Computed values

Within r²SCAN, TaTiSi2 (tantalum titanium silicide) (Pmn2_1, #31) is found to have an electron-phonon resistivity at 300 K of 29.8 μΩ·cm.

YLi5F8 (yttrium lithium fluoride) (I-4m2, #119) was studied in r²SCAN (remark: doubtful), where its hole effective mass (harmonic mean over directions) equals 3.882 m_e.